Calculated properties

Compound & Case & Theory & Remark & Thermochemical onset at 0 K [eV] \\
\hline
gas-phase dissociative ionization e⁻ + C4F10 → n-C4F9⁺ + F + 2 e⁻ & parent molecule: decafluorobutane & r2SCAN-D4//ωB97X-D3(BJ) & - & 14.09 \\
gas-phase dissociative ionization e⁻ + PCl2(NEt2) → PCl(NEt2) + Cl⁺ + 2 e⁻ & - & PBE0-D3(BJ)//ωB97X-D3(BJ) & not checked against measurements & 16.45 \\